Q: What does GGA-PBE give for a LaPd2Ge2(100) slab [I4/mmm, No. 139] (t_film = 8.7 Å)?
A: The electronic DOS in a window of about ±0.2 eV centered on the Fermi energy is 0.624 states/eV per atom.

Task: estimate the GGA-PBEsol result for a RhAuPb4(100) slab [I422, No. 97] (t_film = 14.2 Å).
Answer: electronic DOS in a window of about ±0.2 eV centered on the Fermi energy 0.554 states/eV per atom

Task: estimate the GGA-PBEsol result for Hg3Li [P6_3/mmc, No. 194].
Answer: electronic DOS in a window of about ±0.2 eV centered on the Fermi energy 0.289 states/eV per atom

Q: What does GGA-PBEsol give for a NbRh(110) slab [P4/mmm, No. 123] (t_film = 10.0 Å)?
A: The electronic DOS in a window of about ±0.2 eV centered on the Fermi energy is 0.988 states/eV per atom.

Task: estimate the GGA-PBE result for PTaC2 [R3m, No. 160].
Answer: electronic DOS in a window of about ±0.2 eV centered on the Fermi energy 0.733 states/eV per atom and Fermi-surface average of v_F 2.550 10⁵ m/s

Q: What does GGA-PBE give for the (11-20) surface of TiNbInC [P-6m2] (7.9 Å film)?
A: The electronic DOS in a window of about ±0.2 eV centered on the Fermi energy is 0.561 states/eV per atom.

Q: What does GGA-PBE give for the (001) facet of tungsten digermanide (WGe2) [I4/mmm, No. 139] (t_film = 12.4 Å)?
A: The electronic DOS in a window of about ±0.2 eV centered on the Fermi energy is 0.741 states/eV per atom.

Task: estimate the LDA result for CoNiSi2 [Pmm2].
Answer: electronic DOS in a window of about ±0.2 eV centered on the Fermi energy 0.467 states/eV per atom, Fermi-surface average of v_F 3.268 10⁵ m/s and maximum local spin moment 0.000 Bohr magnetons